| formula | symmetry | case | method | remark | result |
|---|---|---|---|---|---|
| La3Si2 | P4/mbm | - | DFT (PBE) | - | energy of formation -0.63 eV per atom |
| ScAl2GaO6 | R3 | - | DFT (PBE) | - | mean electron mass 0.44 electron masses |
| tetragonal Sc2PBrCl2 | P4/mmm | - | DFT (PBE) | - | bulk modulus 59 GPa |
| Al3PAs2 | P3m1 | - | DFT (PBE) | without LO-TO splitting | top optical phonon 419 cm⁻¹ |
| orthorhombic AuK3Ge4(100) | Pmmn | slab thickness = 16.4 Å | DFT (r2SCAN) | - | ionization potential 3.06 eV |
| Al2GaAs3 | - | (010) surface slab, ≈12-Å-thick layer, film plane {110} in the underlying cubic frame | PW91 | - | ionization potential 5.21 eV |
| tetragonal BeLiAs | P4/nmm | - | MACE-MPA-0 (machine-learned potential) | - | energy of formation -0.49 eV per atom |
| rocksalt lanthanum monoarsenide(001) | - | slab thickness = 9.3 Å | PW91+SOC | - | electron affinity 3.61 eV |
| tetragonal CaWO4 (calcium wolframate) | I4_1/a | (001) slab, slab thickness = 11.5 Å | DFT (PBEsol) | doubtful: it includes the strain energy of another functional's geometry | surface energy 0.58 J/m² |
| rhombohedral Al4CuPt3 | R3 | neutral vacant aluminum site (next to 2 Cu and 5 Pt), 32-atom host supercell | DFT (r2SCAN) | - | mean outward shift of the defect site's first shell of neighbours -0.005 Å; largest shift of a host atom 0.166 Å |
| Ti3TaAl8 | Cm | - | DFT (PBE) | - | density of states within about 0.4 eV of the Fermi level 0.436 states/eV per atom |
| cubic CdAg2Li(110) | Fm-3m | slab thickness = 9.4 Å | revPBE+D3(BJ) | doubtful | density of states within about 0.2 eV of the Fermi level 0.408 states/eV per atom |
| monoclinic As2Se3 (diarsenic triselenide) | C2/m | two-dimensional crystal, 1-layer | RPBE+D3 | - | electron affinity 4.22 eV |
| trigonal AlGaInP3(11-20) | P3m1 | slab thickness = 7.9 Å | DFT (LDA) | doubtful: it includes the strain energy of another functional's geometry | surface energy 0.89 J/m² |
| monoclinic SnSi2Ge3(010) | Cm | H-capped slab of thickness 8.1 Å | DFT (PBE) | - | electron affinity 3.11 eV |
| trigonal NbHfCN | P3m1 | oxygen replacing nitrogen, 1/9 substitution | SevenNet-l3i5 (machine-learned potential) | - | substitution energy -1.33 eV |